Simulation summary

Task: estimate the r2SCAN result for In3La in Pm-3m (lattice parameters set to CaIn3 values) (remark: doubtful).
Answer: average DOS within approximately ±0.2 eV of the Fermi level 0.584 states/eV per atom and mean Fermi velocity ⟨vF⟩ 4.632 10⁵ m/s